Task: estimate the RPBE on rescaled PBEsol geometries result for atomic oxygen adsorbed on the (111) surface of cubic Co (Fm$\bar{3}$m) (O* on the hcp site in the middle of the terrace (CN = 3 to terrace Co), one adsorbate per 7.3 Å step length, non-reconstructed (332) vicinal slab, 11.3 Å terraces, close-packed B-step with a triangular microfacet).
Answer: magnetic moment of O 0.2 μB